{"formula": "Y_Mg + V_Mg co-doped rocksalt MgO (4 and 2 per 16 f.u.)", "case": "minimum-energy configuration among those sampled, fully optimized, C2 symmetry, a ≤ b ≤ c in pseudocubic notation", "xc": "GGA-PBEsol", "remark": "the same calculation in r2SCAN+rVV10 missed its lab check", "soft-mode wavenumber along a [cm^-1]": 272, "soft-mode frequency (E ∥ b) [cm^-1]": 98, "polar soft-mode frequency ωSM along c [cm^-1]": 98, "ratio of the soft-mode dielectric strength to the ionic permittivity along a": 0.13, "soft-mode fraction of the ionic dielectric constant along b": 0.14, "proportion of the ionic dielectric response along c arising from the soft phonon": 0.14}
{"formula": "perovskite cell of 8 BaZrO3 units with 2 of its zirconium atoms replaced by hafnium", "case": "one quasi-random cell, stress-free, space group Cmcm, pseudocubic axes a ≤ b ≤ c", "xc": "LDA", "remark": "the same calculation in r2SCAN+rVV10 missed its lab check; its symmetry isn't settled", "soft-mode wavenumber along a [cm^-1]": 115, "soft-mode frequency (E ∥ b) [cm^-1]": 107, "polar soft-mode frequency ωSM along c [cm^-1]": 107, "ratio of the soft-mode dielectric strength to the ionic permittivity along a": 0.38, "soft-mode fraction of the ionic dielectric constant along b": 0.25, "proportion of the ionic dielectric response along c arising from the soft phonon": 0.25}